LDA+SOC gives monoclinic C3IN [P21/m] (under 3 GPa pressure) a volume of 16.1 Å³/atom.
HLE17 gives tetragonal MgIn2GeN4 [I-4] a calculated band gap of 1.33 eV.
optB88-vdW predicts that orthorhombic ScGaAl2N4 [Pmm2] has a volume of 11.9 Å³/atom.
r²SCAN+rVV10+SOC gives tetragonal AgCuSn2 [P4/mmm] a calculated band gap of 0.00 eV.